DFT results

free-standing 2H-MoS2 monolayer containing Co_Mo beside V_S
functional: r2SCAN+rVV10
remark: such values missed their lab check
transition level above valence band (-1/-2): 2.15 eV
transition level below conduction band (-1/-2): -0.38 eV
transition level relative to the vacuum level (-1/-2): -4.01 eV

monoclinic HfO2, N_O-N_O complex, charge +3, at a 3-fold site of O, C1 symmetry, local vibrational mode: the only one, mainly a stretch of N-N
functional: RPBE at r2SCAN's lattice
remark: its lab check passed, but had no case like this
harmonic wavenumber: 1815 cm-1

monoclinic (P21/c) HfO2 with Si on 6.25% of the cation sites, with the dopants filling adjacent cation planes in turn, normal to the polar phase's c axis, stress-free, Hf30Si2O64 cell
functional: r2SCAN+rVV10
monoclinic angle: 99.2 degrees
volume per cation site: 34.04 Å³

Si(111) with one F on each top Si atom, etch step (*Si)3Si• + HCl(g) → (*Si)3SiCl + H(g) (the dangling bond taking Cl from HCl), 1.15 nm² surface cell
functional: RPBE//r2SCAN+rVV10
remark: not checked against measurements
adsorption energy before reaction (negative if bound): 0.01 eV
reaction energy (from the separated reactants to the separated products): 0.68 eV
reaction energy (from the separated reactants to the adsorbed products, before desorption): 0.70 eV
desorption energy of the gaseous product: -0.02 eV

HSO4⁻ = SO4²⁻ + H⁺ in water, ligand, in any protonation state: sulfate
functional: ωB97M-V/SMD//B3LYP-D4 with 12 explicit outer waters plus a DLPNO-CCSD(T) correction found without them
remark: the method's mean absolute error on like measurements is 1.0 log units
pKa at 25 °C: 3.5

gaseous InH(NHMe), name: hydrido(methylamido)indium
functional: ωB97M-V//ωB97X-D3(BJ)
remark: not checked against measurements
adiabatic electron affinity: 1.57 eV

a free-standing (112) film of 8 cation layers cut from tetragonal (P42/nmc) ZrO2, indexed on a 3.6 × 3.6 × 5.2 Å cell, at -1.5% biaxial strain, bare
functional: r2SCAN+rVV10
remark: not checked against measurements
spacing between cation layers 1 and 2 (counted from the surface, mean of both faces): 1.588 Å
spacing between cation layers 2 and 3 (counted from the surface, mean of both faces): 1.969 Å
spacing between cation layers 3 and 4 (counted from the surface, mean of both faces): 1.853 Å
spacing between cation layers 4 and 5 (counted from the surface, mean of both faces): 1.823 Å

H atom transfer from adsorbed CH2NH to the Si-terminated TaSi2(10-12) surface, leaving CHNH*
functional: harmonic transition-state theory on rev-vdW-DF2
remark: this method missed its lab check on barriers; the surface itself rearranges
log10 of the forward rate constant in s⁻¹ (200 °C): 5.7
log10 of the forward rate constant in s⁻¹ (300 °C): 7.0
log10 of the forward rate constant in s⁻¹ (400 °C): 7.9

dissociation of adsorbed MoO2NCl into adsorbed MoO2Cl and N on Mo/N-terminated β-Mo2N(001)
functional: r2SCAN+rVV10//rev-vdW-DF2
remark: this method puts whole depositions too far uphill
reaction energy (each species adsorbed separately): -0.14 eV

an isolated pair of neutral Br and Lu atoms, lowest electronic state found, head-on collision, by centre-of-mass energy
functional: scalar-relativistic MP2
remark: not checked against measurements; less sure, as one determinant describes the pair poorly
distance of closest approach (at 100 eV): 1.158 Å

cassiterite (SnO2), point defect Fe_Sn, charge +1, spin 3/2, about D2h symmetry, nucleus: Fe with 6 O at 1.90 to 1.93 Å, part of the defect and with the most spin
functional: DFT-HSE06
remark: the ground state is unsure
net spin on the atom (in its Voronoi cell): 3.155 electrons
net s spin on the atom (in its PAW sphere): 0.020 electrons
net p spin on the atom (in its PAW sphere): 0.034 electrons
net d spin on the atom (in its PAW sphere): 3.083 electrons

single Mn atom on free-standing monolayer 1H-MoSe2 with one Se of the top layer substituted by O, at its adsorption site for approach from above
functional: r2SCAN+rVV10
remark: this method missed its lab check
height above the sheet's mid-plane: 2.86 Å

an adlayer of BH on Mo(111), 1.2 nm² cell
functional: rev-vdW-DF2
work function (11.6 per nm²): 4.85 eV
mean Bader charge per adsorbate (11.6 per nm²): -0.56 e
work function (14.1 per nm²): 4.56 eV
mean Bader charge per adsorbate (14.1 per nm²): -0.48 e
work function (17.5 per nm²): 4.68 eV
mean Bader charge per adsorbate (17.5 per nm²): -0.36 e

amorphous SiO2 of low density, one triplet O2 molecule, at one cell's bottleneck, centred 3.15 Å from the nearest atom of the undisturbed glass, closest contact O to O 3.12 Å
functional: PBE0-D3(BJ) on r2SCAN+rVV10 geometries
remark: not checked against measurements; the glass is a bond-switching model; the search can miss sites where the gas takes an electron or reacts; the top is approximate, as no saddle converged
barrier to permeation (highest point of the easiest path through the glass, relative to the free gas): -0.15 eV
barrier to diffusion (highest point of the easiest path through the glass, relative to the lowest site): 0.06 eV

isolated neutral Kr–Au atom pair, lowest-lying state found, measured from the free-atom dissociation limit
functional: scalar-relativistic ωB97M-V
remark: not checked against measurements
interaction energy (2.4 Å apart): 0.641 eV
interaction energy (2.6 Å apart): 0.278 eV
interaction energy (2.8 Å apart): 0.105 eV
interaction energy (3 Å apart): 0.021 eV

GeAsSe (Pnna), point defect P_Se
functional: DFT-HSE06
remark: not checked against measurements
transition level above valence band (+1/0): 0.83 eV
transition level below conduction band (+1/0): 1.47 eV
transition level above valence band (0/-1): 1.14 eV
transition level below conduction band (0/-1): 1.17 eV

decomposition of surface-bound CH3C(CH3)OH to surface-bound CH3C(CH3)O and hydrogen adatom on Ni(111)
functional: optB88-vdW//rev-vdW-DF2
remark: the same calculation in rev-vdW-DF2 missed its lab check
activation barrier from the adsorbed reactant: 0.70 eV

α-Si3N4 (P31c), Li on Si's site, on the 6c site with 4 N neighbours at a mean 1.74 Å
functional: DFT-HSE06
remark: this charge state isn't settled
distance from the Li atom to its nearest neighbour, N (charge -3): 1.88 Å
displacement of the Li atom from the lattice site (charge -3): 0.05 Å

monoclinic HfO2(001) film with TaN(001) top and bottom electrodes, model's only N atom bonded to four Ta and one Hf in the electrode in a stack
functional: PBEsol on r2SCAN geometries
remark: atoms' shifts narrowly missed their lab check; one small model of the interface; the stack has a lower, rebuilt form
initial-state N 1s binding-energy shift (relative to the mean line inside the electrode): -0.30 eV

reduced-density amorphous InGaZnO4 (ρ = 5.53 g cm⁻³), In atom (with a share of the trapped electrons; neighbours O at 2.17, 2.22, 2.23 and 2.27 Å; nearest metal Ga at 2.73 Å; 1.53 Å from the defect) at an O vacancy (charge 0; the missing O was bonded to 2 In and 1 Ga; nearest metals In at 1.5 Å, Ga at 1.7 Å, In at 2.5 Å, Zn at 3.2 Å and In at 3.5 Å)
functional: DFT-r2SCAN
remark: a learned potential made the glass
gain of s electrons in the atom's sphere (relative to the same atom without the defect): 0.10

C2H4/RhAl(110), Al/Rh-terminated surface, surface cell area 1.01 nm²
functional: rev-vdW-DF2
remark: not checked against measurements
mean adsorption energy per adsorbate (negative if bound) (1.0 per nm²): -1.10 eV
mean adsorption energy per adsorbate (negative if bound) (2.0 per nm²): -1.11 eV
mean adsorption energy per adsorbate (negative if bound) (3.0 per nm²): -1.04 eV
mean adsorption energy per adsorbate (negative if bound) (4.0 per nm²): -0.98 eV
mean adsorption energy per adsorbate (negative if bound) (4.9 per nm²): -0.88 eV
mean adsorption energy per adsorbate (negative if bound) (5.9 per nm²): -0.84 eV

MgCl2(10-14), reaction Mg(py)* + 2 Cl* → Mg vacancy + MgCl2(py)(g) (py = pyridine) at a top Mg atom (originally bonded to 5 Cl), 1.56 nm² cell
functional: HSE06-D3(BJ)//r2SCAN+rVV10
remark: not checked against measurements
desorption energy of the etch product: 3.24 eV

NMe3 adsorbed on TiN(111), with a full layer of NH in the places of the next N, associative (non-dissociative) adsorption at 1.08 nm⁻²
functional: vdW-DF2
remark: not checked against measurements; an idealized termination
adsorption energy (negative if bound): -0.43 eV

gas-phase reaction MoO2Br2 + SiH4 → MoO2HBr + SiH3Br
functional: r2SCAN-D4//PBE0-D3(BJ)
remark: not checked against measurements
reaction enthalpy at 298 K: 66.5 kJ/mol